First-principles data

Formula; Space group; System; Theory; Remark; Result
trigonal In5AlP4As2; P3m1; -; PET-MAD-S 1.6 (machine-learned potential); -; "c44 24.94 GPa; ν (Hill average) 0.287; empirical-model Hv 4.405 GPa; longitudinal acoustic velocity (polycrystalline average) 4.572 km s⁻¹; polycrystalline shear wave velocity 2.499 km s⁻¹; θ_D from the mean sound velocity 280.4 K"
rhombohedral InAlN2; R-3m; under 3 GPa pressure; PBEsol+D3(BJ); -; volume 10 Å^3/atom
tetragonal Al3P2As; I-4m2; (110)-plane biaxial strain: +1%; PBEsol; without LO-TO splitting; highest-frequency Γ mode without LO–TO splitting 434 cm^-1
monoclinic BeMg3Te4; Cm; -1.5% [010] uniaxial strain, lateral dimensions fixed; r2SCAN; without LO-TO splitting; highest-frequency Γ mode without LO–TO splitting 431 cm^-1
In2Ga5As7; I-4m2; -; PBEsol; -; bulk modulus 64 GPa
CsTaO3; R-3; -; r2SCAN; without LO-TO splitting; highest-frequency Γ mode without LO–TO splitting 776 cm^-1
B2PSb; R3m; at 12 GPa; r2SCAN; -; volumetric change -7.667 %
orthorhombic CoMn3B2; Fmm2; keeping the PdMn3B2 lattice; r2SCAN; -; frequency of the lowest Γ-point optical mode (negative values denote imaginary frequencies) -244.0 cm^-1
tetragonal Mg2Ti2Pd; I4/mmm; -; PET-OMAD-S (machine-learned potential); -; frequency of the lowest Γ-point optical mode (negative values denote imaginary frequencies) 109.6 cm^-1
monoclinic Na2AcYS4; P2/m; under 4.5 GPa pressure; PBEsol; -; volume 22 Å^3/atom
orthorhombic Ta2WNbC4; Cmmm; -; MACE-MPA-0 (machine-learned potential); -; "isotropic shear modulus μ (Hill approximation) 184.2 GPa; E_Hill 476.4 GPa; ν (Hill average) 0.293; longitudinal acoustic velocity (polycrystalline average) 6.989 km s⁻¹; polycrystalline shear wave velocity 3.782 km s⁻¹; θ_D from the mean sound velocity 563.9 K"
trigonal SrAl2C2; P-3m1; -; r2SCAN; without LO-TO splitting; highest-frequency Γ mode without LO–TO splitting 581 cm^-1
orthorhombic MoZnB4; Immm; -; PET-OMat-S (machine-learned potential); -; bulk modulus 234 GPa
RbVBr6; C2/m; on the lattice of CsVBr6; HSE06; without LO-TO splitting; highest-frequency Γ mode without LO–TO splitting 250 cm^-1
monoclinic SrZrAs2O8; C2/m; -; PBE0+SOC; -; volume 15 Å^3/atom
orthorhombic Cs2HgClBr3; Immm; (100)-plane biaxial strain: +0.5%; PBEsol; -; "frequency of the lowest Γ-point optical mode (negative values denote imaginary frequencies) 28.23 cm^-1; direction-averaged optical dielectric constant 3.785; orientationally averaged refractive index in the long-wavelength limit 1.945"
rhombohedral LiAgPb2I6; R3; under 6 GPa pressure; r2SCAN+SOC; -; calculated bandgap energy 2.0 eV
orthorhombic Cu2GeTe3; Imm2; (010)-plane biaxial strain: +2%; HSE06; -; volume 28 Å^3/atom
LaGeN2F; Cmcm; -1.6% uniaxial strain along [100]; DD-RSH-CAM; -; calculated minimum direct band gap 3.365 eV
orthorhombic Hf2Mo2C3N; Pmmm; -; LDA; doubtful: it includes the strain energy of another functional's geometry; ΔH_f -0.7 eV per atom
tetragonal BaPbF4; P4/mmm; -; LDA; -; calculated bandgap energy 3.8 eV
tetragonal ScAgO; P4/nmm; keeping the LuAgO lattice; MACE-MPA-0 (machine-learned potential); without LO-TO splitting; highest-frequency Γ mode without LO–TO splitting 439 cm^-1
rhombohedral Ta5Nb2; R-3m; -; PBEsol+DMFT; -; "largest lasting magnetic moment of any d shell in the paramagnetic regime 0.119 μB; highest instantaneous on-site magnetic moment of the d electrons 1.734 μB; quasi-particle mass in units of the bare band mass 1.034"
orthorhombic NbIrZn; Cmcm; -; MACE-MPA-0 (machine-learned potential); -; ΔH_f -0.4 eV per atom